* Mo2SeTe3 (space group Pm): rVV10 (remark: without LO-TO splitting) highest zone-center phonon frequency 292 cm⁻¹
* intermetallic Mo5Pt4 (space group I4/mmm, no. 139): MEAM (force field) (remark: without LO-TO splitting) highest zone-center phonon frequency 335 cm⁻¹
* intermetallic LaYZn2In2 (space group P-3m1, no. 164): PET-MAD-S 1.6 (machine-learned potential) (remark: without LO-TO splitting) highest zone-center phonon frequency 186 cm⁻¹
* cobalt gallium germanide CoGaGe (space group P4/nmm, no. 129): SevenNet-0 (machine-learned potential) (remark: without LO-TO splitting) highest zone-center phonon frequency 245 cm⁻¹
* hafnium tantalum silicide HfTaSi (space group I4/mmm, no. 139): MACE-MPA-0 (machine-learned potential) (remark: without LO-TO splitting) highest zone-center phonon frequency 343 cm⁻¹
* intermetallic Au3Ag5 (space group I-4m2, no. 119): PBEsol (remark: without LO-TO splitting) highest zone-center phonon frequency 171 cm⁻¹
* LaSc2Ga2 (space group I4/mmm): PBEsol (remark: without LO-TO splitting) highest zone-center phonon frequency 236 cm⁻¹
* intermetallic Co2Ni2Cu (space group P-3m1, no. 164): PET-OMat-S (machine-learned potential) (remark: without LO-TO splitting) highest zone-center phonon frequency 288 cm⁻¹
* Ti3Nb2Al2 (space group R-3m): PBEsol (remark: without LO-TO splitting) highest zone-center phonon frequency 331 cm⁻¹
* intermetallic Ti3MnPd4 (space group P4/mmm, no. 123): PET-OMat-S (machine-learned potential) (remark: without LO-TO splitting) highest zone-center phonon frequency 299 cm⁻¹
* intermetallic CoPtCuAl5 (space group P4mm, no. 99): MACE-MPA-0 (machine-learned potential) (remark: without LO-TO splitting) highest zone-center phonon frequency 339 cm⁻¹
* MgCdI4 (space group P2/m): SevenNet-0+D3(BJ) (machine-learned potential) (remark: without LO-TO splitting) highest zone-center phonon frequency 191 cm⁻¹
* hafnium titanium silicide HfTiSi4 (space group Pmma, no. 51): PBEsol (remark: without LO-TO splitting) highest zone-center phonon frequency 466 cm⁻¹
* strontium magnesium gold germanide SrMgAu2Ge2 (space group P-3m1, no. 164): PBEsol (remark: without LO-TO splitting) highest zone-center phonon frequency 217 cm⁻¹
* intermetallic MnFeGa (space group I4mm, no. 107): PBEsol (remark: without LO-TO splitting) highest zone-center phonon frequency 300 cm⁻¹
* Ga2In3P4Sb (space group Cm, no. 8): MACE-MPA-0 (machine-learned potential) (remark: without LO-TO splitting) highest zone-center phonon frequency 336 cm⁻¹
* intermetallic Sc3Ir2Ga4 (space group C2/m, no. 12): PET-MAD-S 1.6 (machine-learned potential) (remark: without LO-TO splitting) highest zone-center phonon frequency 268 cm⁻¹
* cesium aluminum hydride CsAlH2 (space group Cmcm, no. 63): PBEsol (remark: without LO-TO splitting) highest zone-center phonon frequency 1576 cm⁻¹
* intermetallic YTiIr2Al (space group I-4m2, no. 119): PBEsol (remark: without LO-TO splitting) highest zone-center phonon frequency 360 cm⁻¹
* intermetallic MgPtAgGa (space group F-43m, no. 216): PBEsol (remark: without LO-TO splitting) highest zone-center phonon frequency 273 cm⁻¹
* intermetallic CoNi2 (space group I41/amd, no. 141): MEAM (force field) (remark: without LO-TO splitting) highest zone-center phonon frequency 315 cm⁻¹
* sodium silver fluoride NaAgF2 (space group C2/m, no. 12): SevenNet-l3i5 (machine-learned potential) (remark: without LO-TO splitting) highest zone-center phonon frequency 420 cm⁻¹
* La3InSn3 (space group C2/m): PBEsol (remark: without LO-TO splitting) highest zone-center phonon frequency 149 cm⁻¹
* BaAu2GaAl (space group P4/nmm): MACE-MPA-0 (machine-learned potential) (remark: without LO-TO splitting) highest zone-center phonon frequency 230 cm⁻¹